Task: estimate the hybrid DFT (HSE06) result for Be on C's site next to O on C's site in C (Fd-3m) (charge +1, spin 1/2, about Cs symmetry, nucleus: C with 3 C at 1.50 to 1.51 Å and 1 Be at 1.75 Å, with the most spin).
Answer: ¹³C hyperfine tensor eigenvalue with the smallest absolute value 30.6 MHz, A(¹³C) principal value (second largest in magnitude) 31.2 MHz, principal ¹³C hyperfine coupling constant of largest magnitude 150 MHz and core-polarization correction to the ¹³C Fermi-contact hyperfine coupling -45.0 MHz